{"formula": "disodium dimolybdate", "sg": "Cmce", "xc": "r2SCAN", "bulk modulus B_0 [GPa]": 51}
{"formula": "CuFeI2Cl2", "sg": "P1", "xc": "r²SCAN+U+rVV10 shifted to the HSE06 gap", "calculated absorption onset relative to the band gap [eV]": 0.13, "optical absorption edge at 10 μm⁻¹ (direct transitions only) [eV]": 2.07, "α at 589 nm (direct transitions only) [per μm]": 12, "η_max of an ideal 0.5 μm thick solar cell (direct transitions only) [%]": 22.0}
{"formula": "Cu2CdO4", "sg": "I41/amd", "xc": "r2SCAN", "d_NN(Cu–O) [Å]": 1.83, "d_NN(Cd–O) [Å]": 2.18}
{"formula": "SrIrGa", "sg": "C2/m", "xc": "r2SCAN", "real part of the relative permittivity at 633 nm": 4.9, "imaginary relative permittivity (2nk) at 633 nm": 14}